Calculated properties

GaAs in F-43m, interstitial Li at the As core of the 30° Shockley partial, Burgers vector 1/6⟨112⟩, line along ⟨110⟩, glide plane (111), core structure: glide set, with its core atoms paired along the line, one defect per 16.0 Å of line by r2SCAN -> Li nearest-neighbour distance at the dislocation core (q = -1) 2.65 angstrom, Löwdin atomic charge of Li at the dislocation core (defect charge state -1) 0.76 e, distance of the lowest-energy site from the dislocation core centre, charge state -1 1.3 angstrom, Voronoi excess volume, before segregation, of its most favourable core site at charge -1 3.1 %